First-principles data

tetragonal PdCoGaAl intermetallic (P4mm) (under an applied pressure of 8 GPa) was studied in rSCAN, where its magnetization M equals 0.2 μB per atom. Within r²SCANh, Mn4Se3Te (Pmm2) is found to have a magnetization M of 0.0 μB per atom. Within DFT (r2SCAN), corundum-type Cr2O3 is found to have a magnetization M of 0.0 μB per atom. monoclinic IrRhCo2 intermetallic (Cm) (uniaxial strain ε = +1% along [010]) was studied in optB86b-vdW, where its magnetization M equals 0.6 μB per atom. tetragonal sodium thulium oxide NaTmO2 (I41/amd) (biaxial ε_∥ = +1.5%, (001) plane) was studied in DFT (PBE), where its magnetization M equals 0.5 μB per atom. tetragonal lead iron tin oxide PbFe2SnO6 (P4/mmm) (under an applied pressure of 1.5 GPa) was studied in DFT (PBE), where its magnetization M equals 0.7 μB per atom. Within DFT (PBE), Ti4Cr2CN (P-3m1) is found to have a magnetization M of 0.5 μB per atom. tetragonal barium zirconium vanadium oxide Ba4Zr3VO12 (P4/mmm) was studied in DFT (r2SCAN), where its magnetization M equals 0.1 μB per atom. IrNi2Cu (P4/mmm) was studied in DFT (PBE), where its magnetization M equals 0.4 μB per atom. cubic TbAg2Ga intermetallic (Fm-3m) (uniaxial strain ε = -0.8% along [001]) was studied in DFT (PBEsol), where its magnetization M equals 1.5 μB per atom. Within PBE+U, monoclinic barium cobalt chromium fluoride BaCoCrF7 (C2/c) is found to have a magnetization M of 0.0 μB per atom. tetragonal Ti4Co5Ni intermetallic (P4/mmm) was studied in DFT (PBEsol) (remark: doubtful), where its magnetization M equals 0.4 μB per atom. Within DFT (PBE), orthorhombic NbMn intermetallic (Cmmm) is found to have a magnetization M of 0.4 μB per atom. Within PBE+U, tetragonal thallium cobalt oxide Tl2Co2O3 (P43212) is found to have a magnetization M of 0.0 μB per atom. Within DFT (PBE), tetragonal strontium molybdenum manganese oxide Sr2MoMnO6 (P4/mmm) (remark: doubtful) is found to have a magnetization M of 0.3 μB per atom. Within DFT (r2SCAN), MgMnTe2 (P-4m2) (-1.2% uniaxial strain along [001]) is found to have a magnetization M of 0.0 μB per atom.